DFT results

Cs2PdH4 [P42/mnm] by DD-r2SCANH+SOC → calculated E_gap 5.83 eV
L12 TaRh3 [Pm-3m], -1.2% uniaxial strain along [001] by LDA → N(E) within ~0.2 eV of EF 0.508 states/eV per atom, Fermi velocity averaged over the Fermi surface 5.538 10⁵ m/s, energy difference ΔE with respect to the unstrained lattice 2.347 meV/atom, σ (uniaxial, tension positive) -4.349 GPa
Li2CaMgBr5Cl [P1, no. 1] by r2SCAN → average bond length from Br to its 4 closest atoms 2.777 Å
Au2In3Sn [P-4m2, no. 115] by r2SCAN-L → N(E) within ~0.2 eV of EF 0.316 states/eV per atom
NbRu2Al [Fm-3m], +0.5% uniaxial strain along [111] by MS1 → N(E) within ~0.2 eV of EF 0.040 states/eV per atom, energy difference ΔE with respect to the unstrained lattice 0.346 meV/atom, σ (uniaxial, tension positive) 1.724 GPa
HfZrTiSeS5 [Cm, no. 8] by rVV10 (remark: doubtful: the cell and its end members may not have kept one structure) → mixing energy relative to HfZrTiS6 and HfZrTiSe6 in the Cm structure 1.545 meV/atom
HfV2Se4 [Imma, no. 74] by HSE06 → net magnetization 0.00 μB/atom
ZnRhF6 [R-3, no. 148], (0001) biaxial strain, ε = +0.8% by HSE06 → calculated E_gap 2.17 eV
AgCu [P63/mmc, no. 194] by PBEsol → heat of formation 0.39 eV atom⁻¹
KAg2SbSe4 [I-42m, no. 121], (100) biaxial strain, ε = -0.5% by HSE06 → calculated smallest valence-to-conduction band gap at the same k-point 1.832 eV, energy difference ΔE with respect to the unstrained lattice 0.125 meV/atom, mean in-plane normal stress in the tension-positive convention -0.103 GPa
Pd3Se2 [R32, no. 155] by MACE-MPA-0 (machine-learned potential) → heat of formation -0.25 eV atom⁻¹
Ga3AlBSb5 [Imm2, no. 44] by HISS → calculated E_gap 0.78 eV
Zr3CN2 [Immm] by r2SCAN → electron-phonon coupling constant λ 0.566, mean free path le of conduction electrons at 300 K 7.209 nm
Cs3Rb2AgSb2 [R-3m, no. 166] by r2SCAN → total (electronic + ionic) dielectric constant 12.6
Sr2TiPbO6 [Fm-3m, no. 225] by r2SCAN (remark: doubtful) → directionally averaged hole effective mass (harmonic mean) 1.182 m_e
LuGe2TaO8 [I-4, no. 82], using the ScGe2TaO8 cell parameters by r2SCAN → average nearest-neighbour interatomic distance 1.816 Å, mean distance between the lutetium site and the 8 closest atoms 2.239 Å